CsGaH3 [P-1] by r²SCAN → Ga–H nearest-neighbor distance 1.60 Å, Cs–H nearest-neighbor distance 3.04 Å
rhombohedral Ag₆TiCl₁₂ [R-3] by r2SCAN+rVV10 → Ti–Cl nearest-neighbor distance 2.35 Å, Ag–Cl nearest-neighbor distance 2.50 Å
Bi2CuRuO6 [P21/c] by r2SCAN+U → Ru–O nearest-neighbor distance 1.97 Å, Cu–O nearest-neighbor distance 2.02 Å, Bi–O nearest-neighbor distance 2.24 Å
monoclinic silver ditungstate (Ag₂W₂O₇) [C2/m] by r²SCAN → W–O nearest-neighbor distance 1.76 Å, Ag–O nearest-neighbor distance 2.33 Å
tetragonal Nb₅Bi₄ [I4/m] by r²SCAN → Nb–Bi nearest-neighbor distance 2.89 Å, Nb–Nb nearest-neighbor distance 2.95 Å
NiRu5Al6 [Immm] by r²SCAN → Ru–Al nearest-neighbor distance 2.52 Å, Ni–Al nearest-neighbor distance 2.59 Å
tetragonal Ra₂CuSi₂O₇ [P-42₁m] by r²SCAN → Si–O nearest-neighbor distance 1.60 Å, Cu–O nearest-neighbor distance 1.96 Å, Ra–O nearest-neighbor distance 2.69 Å
monoclinic Ca₃Cu₂In₄ [C2/m] by r²SCAN → Cu–In nearest-neighbor distance 2.68 Å, Ca–In nearest-neighbor distance 3.14 Å, Ca–Cu nearest-neighbor distance 3.16 Å
tetragonal Ru₅Rh₄ [I4/mmm] by r²SCAN → Ru–Rh nearest-neighbor distance 2.64 Å, Ru–Ru nearest-neighbor distance 2.65 Å
Ho4O4(BO3)Cl [P21/c] by r²SCAN → B–O nearest-neighbor distance 1.36 Å, Ho–O nearest-neighbor distance 2.19 Å, Ho–Cl nearest-neighbor distance 2.85 Å
monoclinic RhPtZn₄ [C2/m] by r²SCAN → Zn–Zn nearest-neighbor distance 2.62 Å, Rh–Zn nearest-neighbor distance 2.64 Å, Pt–Zn nearest-neighbor distance 2.67 Å
orthorhombic YSc₃Zr₂ [Cmcm] by r²SCAN → Sc–Zr nearest-neighbor distance 3.16 Å, Sc–Sc nearest-neighbor distance 3.19 Å, Y–Y nearest-neighbor distance 3.33 Å
rhombohedral Ba₂AcSbO₆ [R-3] by r²SCAN → Sb–O nearest-neighbor distance 2.00 Å, Ac–O nearest-neighbor distance 2.45 Å, Ba–O nearest-neighbor distance 2.74 Å
orthorhombic ZrWMo [Imma] by r²SCAN → Mo–Mo nearest-neighbor distance 2.68 Å, W–Mo nearest-neighbor distance 2.69 Å, Zr–W nearest-neighbor distance 3.15 Å
Ag4MgPd3O8 [C2/m] by r²SCAN → Pd–O nearest-neighbor distance 2.02 Å, Ag–O nearest-neighbor distance 2.05 Å, Mg–O nearest-neighbor distance 2.09 Å
orthorhombic Y₆In₅Al [Cmmm] by r²SCAN → Y–Al nearest-neighbor distance 3.19 Å, Y–In nearest-neighbor distance 3.21 Å
Ta9Te8 [P1] by r²SCAN → Ta–Ta nearest-neighbor distance 2.64 Å, Ta–Te nearest-neighbor distance 2.77 Å
orthorhombic V₆Mo₅Co [Immm] by r²SCAN → V–Mo nearest-neighbor distance 2.58 Å, V–Co nearest-neighbor distance 2.62 Å
Y4RuAg3 [P4/mmm] by r²SCAN → Y–Ru nearest-neighbor distance 2.98 Å, Y–Ag nearest-neighbor distance 3.11 Å
tetragonal RhPt₉Zn₂ [P4/mmm] by r²SCAN → Pt–Zn nearest-neighbor distance 2.74 Å, Pt–Pt nearest-neighbor distance 2.75 Å, Rh–Pt nearest-neighbor distance 2.76 Å
monoclinic K₃Lu₂As₃ [P2₁/m] by r2SCAN+rVV10 → Lu–As nearest-neighbor distance 2.68 Å, K–As nearest-neighbor distance 3.25 Å
Rb2CrPu3O12 [C2/m] by r²SCAN → Pu–O nearest-neighbor distance 1.90 Å, Cr–O nearest-neighbor distance 1.91 Å, Rb–O nearest-neighbor distance 3.24 Å
triclinic OsHCl₆ [P-1] by r2SCAN+rVV10 → H–Cl nearest-neighbor distance 1.56 Å, Os–Cl nearest-neighbor distance 2.28 Å
monoclinic Y₅SbTe₅ [C2/m] by r2SCAN+rVV10 → Y–Sb nearest-neighbor distance 3.02 Å, Y–Te nearest-neighbor distance 3.02 Å
orthorhombic Sc₃Ni₄Ge₄ [Immm] by r²SCAN → Ni–Ge nearest-neighbor distance 2.39 Å, Sc–Ge nearest-neighbor distance 2.78 Å
monoclinic CuMn₅Br₁₂ [C2/m] by r2SCAN+U+rVV10 → Cu–Br nearest-neighbor distance 2.45 Å, Mn–Br nearest-neighbor distance 2.65 Å
monoclinic Tl₃Mn₂ScSe₆ [C2/m] by r²SCAN → Mn–Se nearest-neighbor distance 2.63 Å, Sc–Se nearest-neighbor distance 2.71 Å, Tl–Se nearest-neighbor distance 3.19 Å
orthorhombic Te₆O₁₁Cl₂ [Cmcm] by r2SCAN+rVV10 → Te–O nearest-neighbor distance 1.90 Å, Te–Cl nearest-neighbor distance 2.99 Å
hexagonal Sc₈CoIn₃ [P6₃mc] by r²SCAN → Sc–Co nearest-neighbor distance 2.53 Å, Sc–In nearest-neighbor distance 2.90 Å
tetragonal K₁₁LiMn₄O₁₆ [I-42m] by r2SCAN+U → Mn–O nearest-neighbor distance 1.69 Å, Li–O nearest-neighbor distance 1.91 Å, K–O nearest-neighbor distance 2.62 Å
monoclinic manganese sulfite (MnSO₃) [P2₁/c] by r2SCAN+U → S–O nearest-neighbor distance 1.54 Å, Mn–O nearest-neighbor distance 2.15 Å
monoclinic Sr₅RhAg [P2₁/m] by r²SCAN → Sr–Rh nearest-neighbor distance 3.02 Å, Sr–Ag nearest-neighbor distance 3.24 Å